Calculated properties

(211) cubic Zr₃Hg surface (Pm3̄n) by DFT-r2SCAN → work function Φ 3.65 eV
W (Pm-3n) by Ziman's formula (on r²SCAN's electron-phonon coupling, with PBEsol's spin-orbit correction) → phonon-limited TCR at 300 K (r2SCAN, including any SOC correction) 0.365 % per K
Ba4UN4 (C2) by r²SCAN with the gap of HSE06, with independent particles → film k at 193 nm 1.42, Re(ñ) of the film at 193 nm 1.77
antiperovskite Mn₃PtN by DFT-r2SCAN → mass density 9.77 g/cm³, formation energy with respect to competing phases -45 meV atom⁻¹, E_coh 4.69 eV per atom, total DOS at the Fermi energy 0.35 per eV per atom